Simulation summary

rhombohedral HgZn<sub>4</sub>Te<sub>5</sub> (mercury zinc telluride) [R3m, No. 160], +2% uniaxial strain along [0001], other dimensions held by r2SCAN meta-GGA => calculated VBM–CBM gap 0.73 eV
orthorhombic Co-Ni compound Co<sub>3</sub>Ni [Pmmn, No. 59] by GGA-PBEsol => unit-cell parameter a 3.967 Å, cell length b 4.919 Å, cell parameter along the c axis 4.252 Å, density ρ 9.424 g/cc, ⟨d<sub>NN</sub>⟩ 2.434 Å
orthorhombic GdRu<sub>2</sub>GeC [Cmcm, No. 63] by PET-OMat-S (machine-learned potential) => G<sub>VRH</sub> 59.90 GPa, modulus of elasticity (Hill average) 159.9 GPa, polycrystalline Poisson's ratio ν (Hill average) 0.334, aggregate compressional wave velocity V<sub>P</sub> 5.106 km/s, S-wave velocity of the polycrystalline material 2.547 km/s, elastic Debye temperature θ<sub>D</sub> 337.9 K
monoclinic CoPdAuAgSn<sub>4</sub> [Cm, No. 8] by GGA-PBEsol => E<sub>form</sub> -0.22 eV/atom
tetragonal Fe-Co-Ni compound Fe<sub>14</sub>CoNi [I4/mmm, No. 139] by PBEsol+DMFT => largest screened d-shell local moment in the paramagnetic phase 1.849 μ_B, instantaneous d-shell moment (maximum over sites) 2.374 μ_B
Hf2Ni4ZnGa [P312] by r2SCAN meta-GGA => average volume per atom 14.0 Å3/atom
triclinic MgLiCuSiSTe<sub>3</sub> [P1, No. 1] by r²SCANh => calculated VBM–CBM gap 2.07 eV
InMnGaF6 [P312] by DFT-LDA => minimum optical phonon frequency ω<sub>min</sub> at the Γ point (imaginary modes negative) 60.03 cm⁻¹
KNiO6I [P312] by HSE06 hybrid DFT => calculated direct gap E<sub>g</sub>,dir 3.262 eV
ZrSn2Se6 [P-31m] by DFT-LDA => N(E) within ~0.2 eV of E<sub>F</sub> 0.209 states/eV per atom
orthorhombic CaZrO3 [Pnma], +1.6% uniaxial strain along [010] by r2SCAN meta-GGA => median optical transition energy E<sub>med</sub> 8.678 eV, E<sub>strain</sub> 2.396 meV/atom, σ<sub>uniaxial</sub> (tensile > 0) 3.897 GPa
tetragonal V-Pb compound V<sub>2</sub>Pb [I4/mmm, No. 139] by rSCAN => calculated VBM–CBM gap 0.00 eV
tetragonal InAsS<sub>4</sub> [I-4, No. 82] by r2SCAN meta-GGA => minimum optical phonon frequency ω<sub>min</sub> at the Γ point (imaginary modes negative) 76.52 cm⁻¹
tetragonal Rb<sub>2</sub>SnBr<sub>2</sub>I<sub>2</sub> [I4/mmm, No. 139], on the lattice of Rb2GeBr2I2 by r2SCAN meta-GGA => second-order elastic constant C<sub>13</sub> 9.55 GPa, second-order elastic constant C<sub>33</sub> 37.76 GPa, second-order elastic constant C<sub>44</sub> 1.86 GPa, polycrystalline Poisson's ratio ν (Hill average) 0.364
monoclinic Bi<sub>3</sub>As<sub>5</sub>Te<sub>6</sub> [Pm, No. 6], -1% biaxial strain in the (001) plane by MACE-MPA-0+D3(BJ) (machine-learned potential) => average volume per atom 28.3 Å3/atom
trigonal Fe-Ni compound Fe<sub>2</sub>Ni [P-3m1, No. 164] by WC => N(E) within ~0.2 eV of E<sub>F</sub> 1.321 states/eV per atom, spin polarization near E<sub>F</sub> -72.88 %, maximum local spin moment 2.639 μ_B